| Formula | Theory | Remark | Result |
|---|---|---|---|
| In0.875Ga0.125P/In0.9375Al0.0625P on InP(110) | HSE06 with spin–orbit coupling | - | conduction band offset Ec(In0.9375Al0.0625P) − Ec(In0.875Ga0.125P) 0.098 eV; valence band offset Ev(In0.875Ga0.125P) − Ev(In0.9375Al0.0625P) 0.056 eV; computed band gap Eg of In0.875Ga0.125P 1.314 eV; computed band gap Eg of In0.9375Al0.0625P 1.468 eV |
| MgS0.8125Te0.1875/CdS on Zn0.0625Mg0.9375Se(001) | HSE06 with spin–orbit coupling | - | conduction band offset Ec(CdS) − Ec(MgS0.8125Te0.1875) -1.385 eV; valence band offset Ev(MgS0.8125Te0.1875) − Ev(CdS) 0.166 eV; computed band gap Eg of MgS0.8125Te0.1875 3.283 eV; computed band gap Eg of CdS 2.064 eV |
| β-Al1.25In0.25Ga0.5O3–β-AlGaO3 heterointerface, coherently strained to (010)-oriented β-Al1.25In0.25Ga0.5O3 | a dielectric-dependent hybrid with spin–orbit coupling | - | conduction band offset Ec(β-AlGaO3) − Ec(β-Al1.25In0.25Ga0.5O3) 0.370 eV; computed band gap Eg of β-Al1.25In0.25Ga0.5O3 6.031 eV; computed band gap Eg of β-AlGaO3 6.285 eV |
| AlP0.6875As0.3125–Ga0.5625In0.4375P heterointerface, coherently strained to (001)-oriented GaAs | HSE06 with spin–orbit coupling | - | conduction band offset Ec(In0.4375Ga0.5625P) − Ec(AlAs0.3125P0.6875) 0.378 eV; valence band offset Ev(AlAs0.3125P0.6875) − Ev(In0.4375Ga0.5625P) -0.304 eV; computed band gap Eg of AlP0.6875As0.3125 1.880 eV; computed band gap Eg of Ga0.5625In0.4375P 1.955 eV |
| GaP–AlP0.5625As0.4375 heterointerface, coherently strained to (001)-oriented AlP | HSE06 with spin–orbit coupling | - | conduction band offset Ec(AlAs0.4375P0.5625) − Ec(GaP) -0.506 eV; valence band offset Ev(GaP) − Ev(AlAs0.4375P0.5625) 0.276 eV; computed band gap Eg of GaP 2.149 eV; computed band gap Eg of AlP0.5625As0.4375 1.919 eV |
| In0.25Al0.375Ga0.375P–In0.625Al0.25Ga0.125P heterointerface, coherently strained to (001)-oriented GaAs | HSE06 with spin–orbit coupling | - | conduction band offset Ec(In0.625Al0.25Ga0.125P) − Ec(In0.25Al0.375Ga0.375P) 0.159 eV; valence band offset Ev(In0.25Al0.375Ga0.375P) − Ev(In0.625Al0.25Ga0.125P) -0.038 eV; computed band gap Eg of In0.25Al0.375Ga0.375P 1.982 eV; computed band gap Eg of In0.625Al0.25Ga0.125P 2.103 eV |
| AgSbO3–Na0.5K0.5NbO3 heterointerface, coherently strained to (001)-oriented SrTiO3 | a dielectric-dependent hybrid with spin–orbit coupling | this method failed a lab check: barrier for electrons | conduction band offset Ec(K0.5Na0.5NbO3) − Ec(AgSbO3) 1.411 eV |
| InP–In0.875Al0.125As0.1875P0.8125 heterointerface, coherently strained to (110)-oriented In0.25Ga0.75As | HSE06 with spin–orbit coupling | - | conduction band offset Ec(In0.875Al0.125As0.1875P0.8125) − Ec(InP) 0.075 eV; valence band offset Ev(InP) − Ev(In0.875Al0.125As0.1875P0.8125) -0.027 eV; computed band gap Eg of InP 1.430 eV; computed band gap Eg of In0.875Al0.125As0.1875P0.8125 1.477 eV |
| Al0.625In0.375As–GaSb0.375As0.625 heterointerface, coherently strained to (001)-oriented InP | HSE06 with spin–orbit coupling | - | conduction band offset Ec(GaAs0.625Sb0.375) − Ec(In0.375Al0.625As) -0.302 eV; valence band offset Ev(In0.375Al0.625As) − Ev(GaAs0.625Sb0.375) -0.672 eV; computed band gap Eg of Al0.625In0.375As 1.611 eV; computed band gap Eg of GaSb0.375As0.625 0.637 eV |
| CdSe0.25S0.75–Zn0.0625Mg0.9375S0.9375Te0.0625 heterointerface, coherently strained to (110)-oriented ZnS0.375Te0.625 | HSE06 with spin–orbit coupling | - | conduction band offset Ec(Zn0.0625Mg0.9375S0.9375Te0.0625) − Ec(CdS0.75Se0.25) 1.138 eV; valence band offset Ev(CdS0.75Se0.25) − Ev(Zn0.0625Mg0.9375S0.9375Te0.0625) 0.336 eV; computed band gap Eg of CdSe0.25S0.75 1.836 eV; computed band gap Eg of Zn0.0625Mg0.9375S0.9375Te0.0625 3.309 eV |
| Ga0.5In0.5Sb–Al0.8125In0.1875Sb heterointerface, coherently strained to (001)-oriented Al0.8125In0.1875Sb | HSE06 with spin–orbit coupling | - | conduction band offset Ec(In0.1875Al0.8125Sb) − Ec(In0.5Ga0.5Sb) 0.762 eV; valence band offset Ev(In0.5Ga0.5Sb) − Ev(In0.1875Al0.8125Sb) 0.439 eV; computed band gap Eg of Ga0.5In0.5Sb 0.281 eV; computed band gap Eg of Al0.8125In0.1875Sb 1.482 eV |
| In0.5Al0.5As0.5625P0.4375–Ga0.625In0.375As heterointerface, coherently strained to (001)-oriented In0.75Al0.25P | HSE06 with spin–orbit coupling | - | conduction band offset Ec(In0.375Ga0.625As) − Ec(In0.5Al0.5As0.5625P0.4375) -0.673 eV; valence band offset Ev(In0.5Al0.5As0.5625P0.4375) − Ev(In0.375Ga0.625As) -0.474 eV; computed band gap Eg of In0.5Al0.5As0.5625P0.4375 1.906 eV; computed band gap Eg of Ga0.625In0.375As 0.759 eV |
| AlAs–AlP0.75As0.25 heterointerface, coherently strained to (001)-oriented GaAs | HSE06 with spin–orbit coupling | - | conduction band offset Ec(AlAs0.25P0.75) − Ec(AlAs) -0.348 eV; valence band offset Ev(AlAs) − Ev(AlAs0.25P0.75) 0.247 eV; computed band gap Eg of AlAs 1.971 eV; computed band gap Eg of AlP0.75As0.25 1.870 eV |
| KNbO3–SrHf0.5Zr0.5O3 heterointerface, coherently strained to (001)-oriented NdScO3 | a dielectric-dependent hybrid with spin–orbit coupling | this method failed a lab check: barrier for electrons | conduction band offset Ec(SrZr0.5Hf0.5O3) − Ec(KNbO3) 2.693 eV |
| In0.4375Al0.5625As0.75Sb0.25/In0.375Al0.3125Ga0.3125As on AlP0.375Sb0.625(110) | HSE06 with spin–orbit coupling | - | conduction band offset Ec(In0.375Al0.3125Ga0.3125As) − Ec(In0.4375Al0.5625As0.75Sb0.25) -0.414 eV; valence band offset Ev(In0.4375Al0.5625As0.75Sb0.25) − Ev(In0.375Al0.3125Ga0.3125As) 0.190 eV; computed band gap Eg of In0.4375Al0.5625As0.75Sb0.25 1.253 eV; computed band gap Eg of In0.375Al0.3125Ga0.3125As 1.030 eV |
| SrTi0.75Sn0.25O3–CaTiO3 heterointerface, coherently strained to (001)-oriented SrTiO3 | a dielectric-dependent hybrid with spin–orbit coupling | this method failed a lab check: barrier for electrons | conduction band offset Ec(CaTiO3) − Ec(SrSn0.25Ti0.75O3) 0.108 eV |
| CdTe0.0625S0.9375–Cd0.0625Mg0.9375S0.4375Te0.5625 heterointerface, coherently strained to (001)-oriented ZnTe | HSE06 with spin–orbit coupling | - | conduction band offset Ec(Cd0.0625Mg0.9375S0.4375Te0.5625) − Ec(CdS0.9375Te0.0625) 1.393 eV; valence band offset Ev(CdS0.9375Te0.0625) − Ev(Cd0.0625Mg0.9375S0.4375Te0.5625) -0.317 eV; computed band gap Eg of CdTe0.0625S0.9375 1.698 eV; computed band gap Eg of Cd0.0625Mg0.9375S0.4375Te0.5625 2.774 eV |
| Ge–ZnTe0.125Se0.875 heterointerface, coherently strained to (110)-oriented GaAs | HSE06 with spin–orbit coupling | this method failed a lab check: barrier for electrons | conduction band offset Ec(ZnSe0.875Te0.125) − Ec(Ge) 0.090 eV |
| Si0.0625Ge0.9375/Hg0.125Zn0.875Se on Ge(110) | HSE06 with spin–orbit coupling | this method failed a lab check: barrier for electrons | conduction band offset Ec(Hg0.125Zn0.875Se) − Ec(Si0.0625Ge0.9375) -0.090 eV |
| LaInO3–LaYO3 heterointerface, coherently strained to (001)-oriented LaInO3 | a dielectric-dependent hybrid with spin–orbit coupling | this method failed a lab check: barrier for electrons | conduction band offset Ec(LaYO3) − Ec(LaInO3) 1.842 eV |
| Ga0.875Al0.125As–Ga0.0625Al0.9375As heterointerface, coherently strained to (001)-oriented GaAs0.8125Sb0.1875 | HSE06 with spin–orbit coupling | - | conduction band offset Ec(Al0.9375Ga0.0625As) − Ec(Al0.125Ga0.875As) 0.157 eV; valence band offset Ev(Al0.125Ga0.875As) − Ev(Al0.9375Ga0.0625As) 0.489 eV; computed band gap Eg of Ga0.875Al0.125As 1.231 eV; computed band gap Eg of Ga0.0625Al0.9375As 1.877 eV |
| GaSb0.125As0.875–AlSb0.125As0.875 heterointerface, coherently strained to (001)-oriented AlSb0.125As0.875 | HSE06 with spin–orbit coupling | - | conduction band offset Ec(AlAs0.875Sb0.125) − Ec(GaAs0.875Sb0.125) 0.269 eV; valence band offset Ev(GaAs0.875Sb0.125) − Ev(AlAs0.875Sb0.125) 0.519 eV; computed band gap Eg of GaSb0.125As0.875 0.956 eV; computed band gap Eg of AlSb0.125As0.875 1.745 eV |
| Al0.125Ga0.875As0.3125P0.6875/Al0.5Ga0.5P on GaP(001) | HSE06 with spin–orbit coupling | - | conduction band offset Ec(Al0.5Ga0.5P) − Ec(Al0.125Ga0.875As0.3125P0.6875) -0.227 eV; valence band offset Ev(Al0.125Ga0.875As0.3125P0.6875) − Ev(Al0.5Ga0.5P) 0.490 eV; computed band gap Eg of Al0.125Ga0.875As0.3125P0.6875 1.950 eV; computed band gap Eg of Al0.5Ga0.5P 2.213 eV |
| YLuO3/SrSn0.75Ti0.25O3 on SrSn0.75Ti0.25O3(001) | a dielectric-dependent hybrid with spin–orbit coupling | this method failed a lab check: barrier for electrons | conduction band offset Ec(SrSn0.75Ti0.25O3) − Ec(YLuO3) -1.887 eV |
| In0.3125Al0.4375Ga0.25As–Ga0.125Al0.875As heterointerface, coherently strained to (001)-oriented GaAs | HSE06 with spin–orbit coupling | - | conduction band offset Ec(Al0.875Ga0.125As) − Ec(In0.3125Al0.4375Ga0.25As) 0.044 eV; valence band offset Ev(In0.3125Al0.4375Ga0.25As) − Ev(Al0.875Ga0.125As) 0.383 eV; computed band gap Eg of In0.3125Al0.4375Ga0.25As 1.537 eV; computed band gap Eg of Ga0.125Al0.875As 1.965 eV |
| ZnSe–Mg0.25Zn0.75Se heterointerface, coherently strained to (001)-oriented ZnSe | HSE06 with spin–orbit coupling | - | conduction band offset Ec(Zn0.75Mg0.25Se) − Ec(ZnSe) 0.037 eV; valence band offset Ev(ZnSe) − Ev(Zn0.75Mg0.25Se) 0.183 eV; computed band gap Eg of ZnSe 2.323 eV; computed band gap Eg of Mg0.25Zn0.75Se 2.543 eV |
| Al0.5Ga0.5N/Al0.3125Ga0.6875N on GaN(0001) | HSE06 with spin–orbit coupling | - | conduction band offset Ec(Al0.3125Ga0.6875N) − Ec(Al0.5Ga0.5N) -0.227 eV; computed band gap Eg of Al0.5Ga0.5N 4.121 eV; computed band gap Eg of Al0.3125Ga0.6875N 3.795 eV |
| Al0.625In0.375Sb–MgTe0.875Se0.125 heterointerface, coherently strained to (110)-oriented Al0.625In0.375Sb | HSE06 with spin–orbit coupling | this method failed a lab check: barrier for electrons | conduction band offset Ec(MgSe0.125Te0.875) − Ec(In0.375Al0.625Sb) 0.260 eV |
| AlP0.6875As0.3125–Al0.8125In0.1875P heterointerface, coherently strained to (001)-oriented AlP0.6875As0.3125 | HSE06 with spin–orbit coupling | - | conduction band offset Ec(In0.1875Al0.8125P) − Ec(AlAs0.3125P0.6875) 0.057 eV; valence band offset Ev(AlAs0.3125P0.6875) − Ev(In0.1875Al0.8125P) 0.077 eV; computed band gap Eg of AlP0.6875As0.3125 2.094 eV; computed band gap Eg of Al0.8125In0.1875P 2.229 eV |
| InAs–Ga0.3125Al0.6875Sb heterointerface, coherently strained to (110)-oriented GaSb | HSE06 with spin–orbit coupling | - | conduction band offset Ec(Al0.6875Ga0.3125Sb) − Ec(InAs) 1.418 eV; valence band offset Ev(InAs) − Ev(Al0.6875Ga0.3125Sb) -0.351 eV; computed band gap Eg of InAs 0.253 eV; computed band gap Eg of Ga0.3125Al0.6875Sb 1.320 eV |
| AlAs–Ga0.875In0.125As heterointerface, coherently strained to (110)-oriented GaAs | HSE06 with spin–orbit coupling | - | conduction band offset Ec(In0.125Ga0.875As) − Ec(AlAs) -0.214 eV; valence band offset Ev(AlAs) − Ev(In0.125Ga0.875As) -0.647 eV; computed band gap Eg of AlAs 1.969 eV; computed band gap Eg of Ga0.875In0.125As 1.108 eV |
| In0.6875Al0.3125As0.3125Sb0.6875–GaSb heterointerface, coherently strained to (001)-oriented GaSb | HSE06 with spin–orbit coupling | - | conduction band offset Ec(GaSb) − Ec(In0.6875Al0.3125As0.3125Sb0.6875) 0.147 eV; valence band offset Ev(In0.6875Al0.3125As0.3125Sb0.6875) − Ev(GaSb) -0.166 eV; computed band gap Eg of In0.6875Al0.3125As0.3125Sb0.6875 0.609 eV; computed band gap Eg of GaSb 0.589 eV |